Zr6PdBi2 (#189) | DFT-r2SCAN | net magnetic moment: 0.0 μB per atom
ordered PbGe0.875Si0.125F6 (#2) | PBE0 | net magnetic moment: 0.0 μB per atom
Al2Te5 (I4/m) | r2SCAN+rVV10 | net magnetic moment: 0.0 μB per atom
Ca26ZnF54 (#225) | DFT-r2SCAN | net magnetic moment: 0.0 μB per atom
Ti3GaC2 (P63/mmc) | DFT (LDA) | net magnetic moment: 0.0 μB per atom
SrSiTeO6 (#149) | HSE06+D3 | net magnetic moment: 0.0 μB per atom
Ti3Ta2B6 (Cmmm) | DFT-r2SCAN | net magnetic moment: 0.0 μB per atom
Ca2Rh3P3 (Immm) | DFT-r2SCAN | net magnetic moment: 0.0 μB per atom
ScHO (#166) | vdW-DF3-opt2 | net magnetic moment: 0.0 μB per atom
Gd16Bi15GaO48 (#146) | DFT-r2SCAN (remark: the magnetic order is undecided) | net magnetic moment: 0.0 μB per atom
RaLaAlO4 (#19) | DFT-r2SCAN | net magnetic moment: 0.0 μB per atom
Pt3Sn2Sb (Cmcm) | DFT-r2SCAN | net magnetic moment: 0.0 μB per atom